Simulation summary

formula	space group	system	theory	median energy of optical transitions [eV]
BaAlInPo4	I222	-	r2SCAN	3.962
Bi2Ge2Se7	C2/m	-	LAK	2.554
Sc2VAsO8	Amm2, orthorhombic	-	PBEsol	6.992
SiNH6F	R3m, rhombohedral	1 GPa	r²SCAN+D3(BJ)	10.84